Calculated properties

PBEsol predicts that NaBa4CuC2O10 [I-42m] (at 6 GPa) (remark: without LO-TO splitting) has a maximum zone-center phonon frequency (no LO-TO splitting) of 1456 1/cm.
PET-OMAD-S (machine-learned potential) predicts that cubic CaAgSb [F-43m] has a bulk modulus B_0 of 51 GPa.
optB88-vdW gives monoclinic KLiSnS2 [C2/m] (remark: without LO-TO splitting) a maximum zone-center phonon frequency (no LO-TO splitting) of 451 1/cm.
r2SCAN predicts that orthorhombic MgCu3B [Amm2] has a mean atomic volume of 12.4 Å^3/atom.
r2SCAN gives orthorhombic Ta2Al3Sn [Fmmm] a N(E) within ~0.4 eV of E_F of 0.353 states/eV per atom and a highest Γ-point phonon frequency of the simulation cell of 365.0 1/cm.
rVV10 gives monoclinic PbCr2I6 [C2/m] a N(E) within ~0.2 eV of E_F of 0.787 states/eV per atom, a spin polarisation near the Fermi level of 100 % and a maximum spin magnetic moment on a single atom of 3.786 μB.
HSE06 predicts that tetragonal Lu2SiSe [P4/mmm] has a theoretical band gap of 0.00 eV.
r2SCAN gives rhombohedral Ga7P4As3 [R3m] a theoretical minimum direct band gap of 1.554 eV.